Simulation summary

orthorhombic potassium copper antimonide (K₂CuSb) (space group Cmcm), +1% biaxial strain in the (001) plane
functional: PBE0
theoretical band gap: 2.4 eV

MnSe2 (space group Pa-3)
functional: LDA
volume: 16 Å³ per atom

rhombohedral CNTi₂ (space group R3̄m)
functional: revTPSS
density of states within about 0.2 eV of the Fermi level: 0.331 states/eV per atom
mean Fermi velocity: 6.025 10⁵ m/s

monoclinic CHfNNb (space group P2₁/m)
functional: PBEsol
density of states within about 0.4 eV of the Fermi level: 0.322 states/eV per atom
energy relative to the R3m order: -4.924 meV/atom

monoclinic hafnium zirconium nickel silicide (Hf₂ZrNiSi₄) (space group Pm), +2% uniaxial strain along [010], other dimensions held
functional: LDA
density of states within about 0.2 eV of the Fermi level: 0.511 states/eV per atom

AgCu5Al2 (space group Amm2)
functional: LAK
remark: doubtful: the k-mesh, or the interpolation on it, may be too coarse
density of states within about 0.2 eV of the Fermi level: 0.295 states/eV per atom

monoclinic Al₃AsIn₅P₇ (space group Cm), -3% biaxial strain in the (001) plane
functional: PBEsol
longest distance from In to its first shell of neighbours: 2.581 Å
strain normal to the (001) plane: 3.208 %

Rh3Co2Al5 (space group C2/m)
functional: rSCAN
density of states within about 0.2 eV of the Fermi level: 0.329 states/eV per atom

hexagonal C₂TeZn₅ (space group P6̄2m), -2% biaxial strain in the (0001) plane
functional: PBE
lattice constant a: 6.257 Å
lattice constant c: 3.893 Å
density: 6.021 g/cm³
mean distance to the nearest neighbour: 2.104 Å
shortest distance from Zn to its first shell of neighbours: 1.946 Å
longest distance from Zn to its first shell of neighbours: 2.041 Å

tetragonal AsIn₂P (space group P4̄m2)
functional: HSE06
theoretical smallest direct gap: 0.726 eV

trigonal gallium aluminum nitride (GaAl₂N₃) (space group P3m1), on the lattice of InAl2N3
functional: PBEsol
static dielectric constant: 11

hexagonal lutetium ruthenium boride (LuRu₃B₂) (space group P6/mmm), +3% biaxial strain in the (0001) plane
functional: PET-OMat-S (machine-learned potential)
energy relative to the unstrained cell: 28.30 meV/atom
mean in-plane stress, positive in tension: 10.90 GPa

L12 Ni₃Si
functional: PET-OMat-S (machine-learned potential)
lowest optical phonon at the zone centre (negative if imaginary): 191.1 cm⁻¹

rhombohedral cadmium manganese sulfide (CdMnS₂) (space group R3̄m), on the lattice of CdMnSe2
functional: PBE
theoretical band gap: 0.4 eV
measured: unstrained Mn0.5Cd0.5S (alloy): optical gap = 2.24 eV (powder, direct-gap plot, (αhν)^2, diffuse reflectance Tauc plot)

tetragonal intermetallic Re₂AuGa (space group P4/mmm)
functional: r2SCAN
volume: 15 Å³ per atom

tetragonal chromium cobalt arsenide (CrCoAs) (space group P4/nmm)
functional: PET-OMat-S (machine-learned potential)
elastic constant C44: 48.82 GPa

tetragonal InNbO₈Si₂ (space group I4̄m2)
functional: vdW-DF-C09
formation energy: -2.6 eV per atom

trigonal cesium hafnium vanadium bromide (Cs₂HfVBr₆) (space group P3̄m1)
functional: RPBE
remark: doubtful
formation energy: -1.5 eV per atom

monoclinic Ge₃Si₂Zr (space group Cm)
functional: PET-OMAD-S (machine-learned potential)
remark: without LO-TO splitting
highest zone-center phonon frequency: 421 cm⁻¹

cubic ytterbium titanium oxide (Yb₂Ti₂O₇) (space group Fd3̄m), +3% biaxial strain in the (001) plane
functional: PBEsol
lowest optical phonon at the zone centre (negative if imaginary): -97.61 cm⁻¹
mean electronic relative permittivity: 6.073
long-wavelength refractive index (mean over directions): 2.464
birefringence (extraordinary less ordinary index): -0.038

Sc5InN6 (space group C2/m), +0.8% biaxial strain in the (001) plane
functional: PBE
energy relative to the unstrained cell: 1.646 meV/atom
mean in-plane stress, positive in tension: 2.933 GPa

rhombohedral titanium tungsten vanadium carbide (TiWVC₂) (space group R3m), +3.6% biaxial strain in the (0001) plane, other dimensions held
functional: LDA
density of states within about 0.2 eV of the Fermi level: 0.453 states/eV per atom

cubic bismuth rhodium oxide (Bi₂Rh₂O₇) (space group Fd3̄m)
functional: r2SCAN
theoretical band gap: 0.0 eV

cubic bismuth chloride (BiCl₃) (space group Pm3̄m), -1% biaxial strain in the (001) plane
functional: HSEsol
theoretical band gap: 1.4 eV

hexagonal intermetallic CaPd₅ (space group P6/mmm), +1.6% biaxial strain in the (0001) plane
functional: SevenNet-0 (machine-learned potential)
remark: without LO-TO splitting
highest zone-center phonon frequency: 233 cm⁻¹

InAlN2 (space group P3m1)
functional: PBE
lattice constant a: 3.336 Å
lattice constant c: 5.494 Å
density: 5.324 g/cm³
mean distance to the nearest neighbour: 1.969 Å
shortest distance from Al to its first shell of neighbours: 1.881 Å
longest distance from Al to its first shell of neighbours: 2.003 Å

orthorhombic GeNiPtSi (space group Pmc2₁), +3% uniaxial strain along [001]
functional: PBEsol
volume: 14 Å³ per atom

tetragonal Br₂ClCsPb (space group P4/mmm)
functional: WC
mean electron effective mass: 0.17 electron masses

tetragonal GeP₂Te₄ (space group I4̄m2)
functional: PBEsol
density: 6.020 g/cm³
mean distance to the nearest neighbour: 2.770 Å
lattice constant a: 5.608 Å
lattice constant c: 11.31 Å
mean distance from the P site to its 6 nearest neighbours: 2.791 Å

ZrN (space group P63/mmc), -3% biaxial strain in the (0001) plane
functional: PBEsol
lowest optical phonon at the zone centre (negative if imaginary): 193.7 cm⁻¹

rutile O₂Ti
functional: PBE
theoretical smallest direct gap: 1.903 eV
measured: smallest direct gap = 3.2 eV (rutile)

trigonal S₃SeTi₂ (space group P3m1)
functional: GFN1-xTB (tight binding)
remark: doubtful: it relaxed to a cell whose proportions differ from the given one's by over 8%
lowest optical phonon at the zone centre (negative if imaginary): -31.85 cm⁻¹